DFT-HSE06 run on trigonal Ge3S2Te4 (P3m1, trigonal), biaxially strained by -0.5% in the (0001) plane finished: DOS near EF (about ±0.2 eV) = 0.503 states/eV per atom
WC run on hexagonal NbCu2Al (P6_3/mmc, hexagonal) finished: DOS near EF (about ±0.2 eV) = 0.325 states/eV per atom
mBEEF run on LaIr2Zn2 (I4/mmm) finished: DOS near EF (about ±0.2 eV) = 0.427 states/eV per atom
DFT (LDA) run on rhombohedral ZrMoCN (R3m, rhombohedral), pressure: 6 GPa finished: DOS near EF (about ±0.2 eV) = 0.368 states/eV per atom, Fermi velocity averaged over the Fermi surface = 5.057 10⁵ m/s
DFT-PBEsol run on cubic Co7Cu (Fm-3m, cubic) finished: DOS near EF (about ±0.2 eV) = 1.151 states/eV per atom, spin polarization ratio near the Fermi energy = -74.00 %, largest local spin magnetic moment μ_spin = 1.566 μ_B
HSE06+D3(BJ) run on monoclinic SnZrSe2Te2 (Cm, monoclinic) finished: DOS near EF (about ±0.2 eV) = 0.160 states/eV per atom
DFT-PBEsol run on hexagonal CuNiSn (P-62m, hexagonal) finished: DOS near EF (about ±0.2 eV) = 0.451 states/eV per atom
DFT-PBEsol run on tetragonal TiPt8 (I4/mmm, tetragonal), -0.5% [001] uniaxial strain finished: DOS near EF (about ±0.2 eV) = 0.908 states/eV per atom, total energy per atom referenced to zero strain = 0.220 meV/atom, uniaxial stress (tension positive) = -0.919 GPa
DFT (LDA) run on hexagonal Zr4O2SbS (P-6m2, hexagonal), +0.75% [0001]/[1-100] shear strain finished: DOS near EF (about ±0.2 eV) = 0.507 states/eV per atom
DFT-r2SCAN run on YCrFeCoC (Pmmm), -4.5% biaxial strain in the (001) plane, other dimensions held finished: DOS near EF (about ±0.2 eV) = 0.773 states/eV per atom, spin polarization ratio near the Fermi energy = -38.58 %, largest local spin magnetic moment μ_spin = 2.135 μ_B
DFT (LDA) run on AgAuS2 (C2/m) finished: DOS near EF (about ±0.2 eV) = 0.128 states/eV per atom
BEEF-vdW run on orthorhombic MoTlO4 (Cmmm, orthorhombic) finished: DOS near EF (about ±0.2 eV) = 0.173 states/eV per atom, spin polarization ratio near the Fermi energy = 48.73 %, largest local spin magnetic moment μ_spin = 0.759 μ_B